First-principles data

Compound  Symmetry  Case  Method  Remark  Result  observed
Y2MnS4  Cmc21  O substituting for S (site 4 of 4), 1 in 16  HISS  not the ground state  calculated widest gap near the Fermi level 2.156 eV; calculated gap between filled and empty levels 2.156 eV; net spin moment of the cell 20 μB; largest spin moment on one atom 4.591 μB  -
Cd2Pb4Se3Te3  Cm  -  TASK  -  calculated widest gap near the Fermi level 1.127 eV; calculated gap between filled and empty levels 1.127 eV  -
CuMg2O6Te  P1  neutral Mg monovacancy (VMg) (5-fold site), 30-atom cell  HSE  doubtful  calculated widest gap near the Fermi level 1.681 eV  -
In5Ga2AlN8  P3m1  C substituting for N (site 2 of 8), 1 in 24  HSE  doubtful: the run may have ended in a false, metastable or unconverged electronic or spin state  calculated widest gap near the Fermi level 0.829 eV; calculated gap between filled and empty levels 0.000 eV; net spin moment of the cell 0.000 μB; largest spin moment on one atom 0.000 μB  -
strontium pyroniobate  C2/m  neutral O monovacancy (VO) (2-fold site), 33-atom cell  DD-r2SCANH  -  calculated widest gap near the Fermi level 4.990 eV; calculated gap between filled and empty levels 4.990 eV  undoped Sr2Nb2O7 (layered perovskite, Cmc21): band gap 3.9 eV
AsLi2S4Tl  I-42m  -  HSE  -  calculated widest gap near the Fermi level 2.279 eV; calculated gap between filled and empty levels 2.279 eV  -
Hf2O8TiZr  C2/m  -  DD-RSH-CAM  -  calculated widest gap near the Fermi level 5.255 eV; calculated gap between filled and empty levels 5.255 eV  -
Cd2Hg2PbSe5  P1  -  HSE  -  calculated widest gap near the Fermi level 1.449 eV; calculated gap between filled and empty levels 1.449 eV  -
Mo4S2Se3Te3  P1  neutral Se monovacancy (VSe) (site 1 of 3), 24-atom cell  r2SCAN0  -  calculated widest gap near the Fermi level 1.122 eV; calculated gap between filled and empty levels 1.122 eV  -
Ga4BAs3Sb2  Cm  Bi substituting for Sb (next to 2 B and 2 Ga), 1 in 10  HSE  -  calculated widest gap near the Fermi level 0.919 eV; calculated gap between filled and empty levels 0.919 eV  -
TlSe-type GaInTe2  I4/mcm  -  HISS+SOC  -  calculated widest gap near the Fermi level 0.284 eV; calculated gap between filled and empty levels 0.284 eV  -
BaSrGa4O8  P-31m  neutral Cu interstitial, 42-atom cell  HSE  -  calculated widest gap near the Fermi level 3.183 eV; calculated gap between filled and empty levels 0.000 eV  -